r2SCAN run on V5S4 [I4/m], dilute solid solution of aluminum (remark: it replaces S) finished: heat of solution at saturation = 1.77 eV, change of volume = -2.1 Å³ per solute atom
r2SCAN run on AlB2-type tantalum diboride [P6/mmm], dilute solid solution of antimony (remark: it replaces Ta) finished: heat of solution at saturation = 6.35 eV, change of volume = 8.2 Å³ per solute atom, strongest binding with a neighbouring vacancy = 0.87 eV
r2SCAN+rVV10 run on PtTe [R-3m], dilute solid solution of aluminum (remark: it replaces Te) finished: heat of solution at saturation = 1.94 eV, change of volume = 0.1 Å³ per solute atom
r2SCAN run on rock-salt tantalum carbide [Fm-3m], dilute solid solution of tin (remark: it replaces Ta) finished: heat of solution at saturation = 3.99 eV, change of volume = 4.0 Å³ per solute atom